First-principles data

With RPBE on r2SCAN+rVV10 geometries, we obtain for a short-circuited metal-ferroelectric-metal capacitor of P4mm PbTiO3(001) with SrO-terminated SrRuO3(001) as the metal (17 cation planes thick, ending in TiO2, cubic perovskite SrRuO3 strained to fit the film, abrupt single-domain model, with Al in place of all the outermost cations at its top interface, polarized toward the top interface) (remark: the same calculation in HSE06 missed its lab check; carriers spilled into the film in r2SCAN+rVV10, so barriers and fields reflect a pinned band edge, not the interface) an n-type SBH (polarization away from the interface) of 1.76 eV, a Φn (P pointing toward the interface) of 0.80 eV, a p-type SBH (polarization away from the interface) of -0.01 eV and a hole barrier Φh at the interface with positive bound polarization charge of 0.94 eV. Calculations on the reaction Si(nPr)Cl3 → SiC3H7* + Cl* + Cl* + Cl* (Si(nPr)Cl3 = trichloro(propyl)silane) on bare W(110) (1.13 nm² cell, gas at 10 Pa) with transition-state theory on rev-vdW-DF2//r2SCAN+rVV10 (remark: this method missed its lab check on sticking probabilities; a higher saddle may lie on the way; an approximate top, which may be no true saddle; with estimated vibrations) yield a lg(r_net / s⁻¹) per site, competing pathways excluded, T = 150 °C of 4.2, a lg(r_net / s⁻¹) per site, competing pathways excluded, T = 250 °C of 3.8, a lg(r_net / s⁻¹) per site, competing pathways excluded, T = 350 °C of 3.1 and a lg(r_net / s⁻¹) per site, competing pathways excluded, T = 450 °C of 2.5. Calculations on an H on metal at an O vacancy holding one H (charge +1) in indium zinc oxide (amorphous, 1 In per 5 Zn) with r²SCAN (remark: such values missed their lab check, which had only other elements; a learned potential made the glass; some sites include a lasting rearrangement of the glass) yield a ²H C_Q magnitude (mean of 6 sites) of 0.051 MHz, a ²H C_Q magnitude (min. of 6 sites) of 0.043 MHz, a maximum magnitude of the ²H quadrupolar coupling constant C_Q over 6 sites of 0.059 MHz and a 1σ width of the distribution of ²H quadrupolar coupling (C_Q) magnitudes over 6 sites of 0.007 MHz. Calculations on vacancy-compensated Ti-doped GaN in the layered hexagonal phase, kept flat, with 18.8% Ti and 6.25% vacancies per cation site (zero stress, one Ga36Ti9N48 special quasirandom structure (SQS)) with r2SCAN+rVV10 yield an effective coordination number of Ga of 3.9, a mean interatomic distance from Ga to its bonded neighbors of 1.963 angstrom, an effective coordination number of Ti of 4.1, a mean interatomic distance from Ti to its bonded neighbors of 1.952 angstrom, an effective coordination number of N of 3.7 and a mean interatomic distance from N to its bonded neighbors of 1.961 angstrom. Calculations on MoOCl2* → MoCl2* + O* on the Si-terminated Mo3Si(110) surface with harmonic transition-state theory on r2SCAN+rVV10//rev-vdW-DF2 (remark: the same calculation in rev-vdW-DF2 missed its lab check on barriers) yield a log10 of the rate constant of the forward reaction in s⁻¹ at 200 °C of 8.9, a log10 of the rate constant of the forward reaction in s⁻¹ at 300 °C of 9.6, a log10 of the rate constant of the forward reaction in s⁻¹ at 400 °C of 10.0 and a log10 of the backward rate constant in site⁻¹ s⁻¹ at 300 °C and unit coverages of 10.2. With RPBE//r2SCAN+rVV10, we obtain for WF6 adsorbed on O-terminated TiN(111) with 1 ML O on the sites of the next N layer and H on 1/3 of the O atoms (in-plane cell area 0.93 nm²) (remark: not checked against measurements; crowded by its periodic images; the adsorbed molecule is an ion) an adsorption energy for molecular (undissociated) adsorption, negative if favorable of -0.23 eV. With transition-state theory on HSE06-D3(BJ)//r2SCAN+rVV10, we obtain for WF6 adsorbed on SiOCH, modeled as methylated amorphous SiO2 with 2.8 Si-CH3 and 1.4 OH per nm² (in-plane cell area 1.45 nm²) (remark: not checked against measurements; one patch of a glass that a learned potential made; the slab may have a lower form) an Arrhenius parameter Ea of molecular desorption at 250 °C of 0.46 eV, a log10 k_des (k_des in s⁻¹) for desorption of the intact molecule at 150 °C of 10.1, a log10 k_des (k_des in s⁻¹) for desorption of the intact molecule at 250 °C of 11.2, a log10 k_des (k_des in s⁻¹) for desorption of the intact molecule at 350 °C of 11.9 and a log10 k_des (k_des in s⁻¹) for desorption of the intact molecule at 450 °C of 12.3. With r2SCAN+rVV10, we obtain for SiMe3Cl adsorbed on bare bixbyite Y2O3(111) (molecularly adsorbed at 0.52 per nm²) (remark: at best metastable, as a reacted form is lower in r2SCAN+rVV10) a sum of the net atomic Bader charges over the adsorbate of -0.02 e and a vacuum-level change caused by the adsorbate of -0.53 eV. Calculations on the aqueous cleavage of the Si-H bond of Si(OSiH3)3-H (a cluster model of silicon's native oxide) by water (extra explicit H2O: 3, medium: pure water, mechanism: associative) with ωB97M-V/SMD//B3LYP-D4 (remark: this method missed its lab check) yield a gas-phase electronic contribution to ΔG‡ at 25 °C of 56.6 kJ mol⁻¹, an implicit solvation contribution to the free energy barrier at 25 °C of 1.5 kJ mol⁻¹, a ΔZPE‡ at 25 °C of 1.1 kJ mol⁻¹, a thermal enthalpy correction to ΔG‡ (excluding ZPE) at 25 °C of -4.8 kJ mol⁻¹ and an entropic component of the activation free energy (−TΔS, 25 °C) of 58.1 kJ mol⁻¹. Calculations on the gas-phase dissociative electron attachment e⁻ + SiMeCl2 → SiMeCl + Cl⁻ with PBE0-D3(BJ)//ωB97X-D3(BJ) (remark: not checked against measurements) yield a thermodynamic threshold (T = 0 K) of 0.01 eV. Calculations on the recoil ejection of SiH from the surface of Si(110) surface with every top-layer atom capped by a single H (individual trajectory after a 10.53 eV surface-normal kick toward the vacuum on SiH as a whole, linked to the slab by 3 Si–Si bonds, its Si located 1.22 Å below the uppermost atom, 1.25 nm² cell at 0 K) with r2SCAN molecular dynamics yield an upward displacement of the SiH after 76.14 fs of 3.53 angstrom and an upward displacement of the SiH after 98.74 fs of 4.01 angstrom. With HSE06 on r2SCAN geometries, we obtain for an H atom (neighbours In at 1.77 Å (which has 4 O), Ga at 2.02 Å (4 O); nearest O at 2.36 and 2.60 Å) at an O vacancy holding two H (charge +1; as two H on metals; the missing O was bonded to 1 In and 3 Zn; nearest metals Zn at 2.0 Å, Zn at 2.1 Å, In at 2.2 Å, Zn at 2.8 Å and Zn at 3.3 Å) in amorphous In-Ga-Zn-O (In:Ga:Zn = 3:1:1) (remark: a learned potential made the glass; the structure isn't a minimum in HSE06; this form is never the stable one in HSE06) a Ns↑ − Ns↓ in the atom's PAW sphere of 0.048 electrons. Calculations on Ti substituting for Al at the (211) twin boundary in θ-CuAl2 (1.36 solute atoms per nm²) with r2SCAN + Landauer transport (remark: this method missed its lab check on pure metals' clean boundaries; may include another fault beside the boundary; may not be converged) yield an increase in resistance-area product over the clean boundary of 0.134 fΩ m², an area-normalized resistance of 1.05 fΩ m², an average probability of electron reflection of 49.9 % and an area-normalized Landauer conductance of 0.4766 ×10¹⁵ S/m². Calculations on the reaction GaCl3(g) → GaCl2* + Cl* (dissociative adsorption; GaCl2 goes to the Ga atom and Cl to the As atom) at a threefold atom at the trench's edge and the dimer atom that it bears (bare Ga and bare As) on clean GaAs(001)-β2(2×4) (2.55 nm² cell) with transition-state theory on rev-vdW-DF2//r2SCAN+rVV10 (remark: r2SCAN+rVV10 missed its lab check on barriers; one fragment hasn't reached its own site) yield a log10(rate/s⁻¹) per free site from the gas at 1 Torr, 400 °C of 0.6, a log10(rate/s⁻¹) per free site from the gas at 1 Torr, 550 °C of 0.8, a log10(rate/s⁻¹) per free site from the gas at 1 Torr, 700 °C of 1.0, a common logarithm of the rate constant in s⁻¹ for the adsorbed reactant to cross the barrier at 400 °C of 2.2, a common logarithm of the rate constant in s⁻¹ for the adsorbed reactant to cross the barrier at 550 °C of 4.2 and a common logarithm of the rate constant in s⁻¹ for the adsorbed reactant to cross the barrier at 700 °C of 5.6. With PBEsol (partly with r2SCAN force constants) + T-matrix and Boltzmann transport, we obtain for substitutional Y on the In site (YIn) in zinc-blende InP (space group #216) (charge q = 0, n_def = 1×10²⁰ cm⁻³) (remark: the same calculation in r2SCAN missed its lab check) a lattice thermal conductivity κL at 300 K for a boundary mean free path of 20 nm of 3.77 W m-1 K-1, a lattice thermal conductivity κL at 300 K for a boundary mean free path of 100 nm of 7.90 W m-1 K-1 and a lattice thermal conductivity κL at 300 K for a boundary mean free path of 1000 nm of 13.8 W m-1 K-1. With r2SCAN+rVV10, we obtain for free-standing defect-free graphene with one Pt adatom, at 6% biaxial tensile strain (remark: this method missed its lab check) an E_sheet + E_free atom − E_sheet+atom at the most stable site of 2.28 eV, an ETS (through-sheet penetration, free atom = 0) of 2.38 eV, a most favourable site energy per Pt atom relative to bulk Pt of 3.83 eV and a saddle-point energy for Pt permeation through the sheet, relative to bulk Pt of 8.49 eV.